First-principles data

compound & system & method & remark & result \\
\hline
a-InZnO (In:Zn = 2:1) & Zn atom (bonded to 5 O; 2.83 Å from the defect) at interstitial H (charge +1; as a hydroxyl; nearest metals Zn at 2.4 Å, In at 2.5 Å, In at 2.6 Å, In at 2.7 Å and Zn at 2.8 Å) & HSE06 on r2SCAN geometries & such values missed their lab check; a learned potential made the glass & C_Q (e²qQ/h) of ⁶⁷Zn -11.6 MHz \\
amorphous InGaZnO_x (In/Ga/Zn molar ratio 1/1/2) & O atom (bonded to 1 In, 1 Ga and 1 Zn; 3.01 Å from the defect) at an O vacancy holding one H (charge -1; as H on metal; the missing O was bonded to 1 In, 1 Ga and 1 Zn; nearest metals Ga at 1.7 Å, In at 2.2 Å, Zn at 2.4 Å, Zn at 3.1 Å and Zn at 3.2 Å) & HSE06 on r2SCAN geometries & such values missed their lab check; a learned potential made the glass; it may ionize in a larger cell; metals trap two of the electrons, and in HSE06 such forms are almost never as stable as charge +1 & ¹⁷O quadrupole coupling C_Q (eQV_zz/h) 5.54 MHz \\